When one N atom replacing one O atom in amorphous In-Ga-Zn oxide (In:Ga:Zn atomic ratio 2:2:1) (on a threefold-coordinated O site with Ga (1.83, 1.87 Å) and In (2.19 Å) neighbors in the pristine host) is calculated with DFT-HSE06 (remark: a learned potential made the glass; not checked against measurements, and a related check on crystals missed; the RPA puts such levels lower in energy; one site in one model), the E$_c$ − ε(-/+) is 0.82 eV.

When an O atom (bonded to 1 Ga and 2 Zn; 3.27 Å from the defect) at an O vacancy (charge +2; the missing O was bonded to 2 Ga and 2 Zn; nearest metals Ga at 2.1 Å, Zn at 2.4 Å, Zn at 2.8 Å, Ga at 3.0 Å and Zn at 3.4 Å) in amorphous Ga-Zn oxide (Ga:Zn = 1:2) is calculated with HSE06 on r²SCAN geometries (remark: such values missed their lab check; a learned potential made the glass; includes a lasting rearrangement of the glass), the ¹⁷O QCC (C_Q) is 5.44 MHz.

We ran ωB97M-V//ωB97X-D3(BJ) on gaseous TiHCl3 (name: trichlorohydridotitanium) (remark: not checked against measurements) and found that its vertical IP is 11.96 eV, its adiabatic ionisation energy to the rearranged cation is 8.94 eV, its EA_v is 2.13 eV, its adiabatic EA is 2.70 eV and its VDE of the anion is 3.14 eV.

When the aqueous oxidation of the Ge-Ge bond of GeH2(GeH3)-GeH3 (a cluster model of germanium) by HO2⁻ (3 further explicit waters, etchant at 1 mol/L, one-step oxidation) is calculated with B3LYP-D4/C-PCM (remark: this method missed its lab check; ωB97M-V's barriers for Ge and SiGe are far above those from measured etch rates), the Gibbs free energy increase at 25 °C between the two points that define the ωB97M-V barrier is 113.1 kJ/mol.

When (benzene)(1,3-cyclohexadiene)ruthenium adsorbed on amorphous TiO$_2$ surface bearing 4.1 OH groups per nm² (1.46 nm² supercell) is calculated with transition-state theory on HSE06-D3(BJ)//r²SCAN+rVV10 (remark: not checked against measurements; one patch of a glass that a learned potential made), the E$_a$(molecular desorption, 250 °C) in the Arrhenius rate law is 1.18 eV, the log10 k$_{des}$ (k$_{des}$ in s⁻¹) for desorption of the intact molecule at 150 °C is 3.7, the log10 k$_{des}$ (k$_{des}$ in s⁻¹) for desorption of the intact molecule at 250 °C is 6.4, the log10 k$_{des}$ (k$_{des}$ in s⁻¹) for desorption of the intact molecule at 350 °C is 8.3 and the log10 k$_{des}$ (k$_{des}$ in s⁻¹) for desorption of the intact molecule at 450 °C is 9.5.

We ran DFT-r2SCAN on an O atom (bonded to 4 In; 3.40 Å from the defect) at an O vacancy (charge 0; the missing O was bonded to 2 In and 1 Ga; nearest metals Ga at 1.8 Å, In at 2.1 Å, In at 2.6 Å, In at 3.1 Å and In at 3.2 Å) in amorphous In-Ga-Zn oxide (In:Ga:Zn = 10:1:1) (remark: such values missed their lab check; a learned potential made the glass; it may ionize in a larger cell) and found that its ¹⁷O QCC (C_Q) is 3.07 MHz and its asymmetry η$_Q$ of the quadrupole coupling tensor is 0.68.

When a B dopant on a C site (BC) in 4H-silicon carbide (4H polytype, charge +1, spin 1, on the quasi-cubic site of C, about Cs symmetry, nucleus: Si with 3 C at 1.86 to 1.89 Å and 1 B at 2.01 Å, 2.01 Å from the atom with the most spin, mean of 2 alike) is calculated with DD-PBE0 on HSE06 geometries (remark: the ground state is unsure), the Voronoi atomic spin population ρ is 0.082 electrons.

We ran LAK on r²SCAN geometries on an O atom (bonded to 2 In and 2 Zn at 1.94 to 2.17 Å) in low-density amorphous structure of InGaZnO$_4$ at 5.24 grams per cubic centimetre (pristine, quenched model 3) (remark: such values missed their lab check; a learned potential made the glass) and found that its ¹⁷O QCC (C_Q) is 1.72 MHz.